DFT results

## Sn$_{5}$S$_{2}$Se$_{2}$Te [R3m, #160]
HSE06 results
energy of formation: -0.34 eV/atom

## InGa$_{2}$AlAs$_{4}$ [Amm2, #38]
PBEsol results
energy of formation: -0.29 eV/atom

## Rh$_{2}$Co$_{4}$AlGa$_{5}$ [I4/mmm, #139]
r2SCAN results
energy of formation: -0.43 eV/atom

## Hf$_{2}$Zr$_{3}$Ga [P4/mmm, #123]
PET-OMat-S (machine-learned potential) results
energy of formation: -0.14 eV/atom